Simulation summary

1. cubic aluminum monotelluride (space group Fm$\bar{3}$m, No. 225), under uniaxial strain of +1.5% in the [001] direction: r²SCAN theoretical density 5.105 g/cm^3, nearest-neighbor distance averaged over all atoms 2.912 Å, distance from aluminum to the closest atom in its first coordination shell 2.912 Å, maximum distance from Al to its first-shell neighbors 2.964 Å, average lateral strain -0.288 %
2. monoclinic ordered Na$_{0.5}$Li$_{0.5}$CaSb$_{0.5}$P$_{0.5}$ (space group Pm, No. 6): HSE06 theoretical density 2.614 g/cm^3, nearest-neighbor distance averaged over all atoms 2.887 Å, a-axis length 6.970 Å, lattice constant b 4.905 Å, unit cell dimension c 9.765 Å, ∠(a, c) of the conventional cell 90.23 deg
3. cubic Ba$_2$AlSbO$_6$ (space group Fm$\bar{3}$m, No. 225): r²SCAN theoretical density 6.811 g/cm^3, nearest-neighbor distance averaged over all atoms 2.147 Å, a-axis length 7.972 Å, ⟨d$_{NN}$⟩ (Al site, 6-fold coordination) 1.974 Å
4. tetragonal MgAl$_2$Te$_4$ (space group P4/nbm, No. 125): r²SCAN theoretical density 4.606 g/cm^3, nearest-neighbor distance averaged over all atoms 2.721 Å, a-axis length 7.938 Å, unit cell dimension c 6.735 Å, ⟨d$_{NN}$⟩ (Mg site, 8-fold coordination) 3.344 Å
5. monoclinic tin arsenide (space group C2/m, No. 12): r²SCAN+D3(BJ) theoretical density 5.768 g/cm^3, nearest-neighbor distance averaged over all atoms 2.645 Å, a-axis length 16.54 Å, lattice constant b 4.064 Å, unit cell dimension c 10.06 Å, ∠(a, c) of the conventional cell 98.41 deg
6. monoclinic yttrium orthoaluminate (space group P2$_1$/m, No. 11): HSE06 theoretical density 4.081 g/cm^3, nearest-neighbor distance averaged over all atoms 1.888 Å, a-axis length 5.376 Å, lattice constant b 3.499 Å, unit cell dimension c 7.516 Å, ∠(a, c) of the conventional cell 109.4 deg [measured: YAlO3 (perovskite, Pnma): density = 5.35 g/cm³ (from unit-cell volume)]
7. cubic ordered PdAl$_{0.25}$Ga$_{0.75}$ (space group Im$\bar{3}$m, No. 229): r²SCAN theoretical density 9.529 g/cm^3, nearest-neighbor distance averaged over all atoms 2.656 Å, a-axis length 6.133 Å, average distance between Al and its 8 nearest neighbours 2.656 Å, average distance between Ga and its 8 nearest neighbours 2.656 Å
8. tetragonal FeSn$_4$ (space group I4/mmm, No. 139): PBEsol theoretical density 7.843 g/cm^3, nearest-neighbor distance averaged over all atoms 2.648 Å, a-axis length 4.340 Å, unit cell dimension c 11.93 Å, ⟨d$_{NN}$⟩ (Fe site, 8-fold coordination) 2.648 Å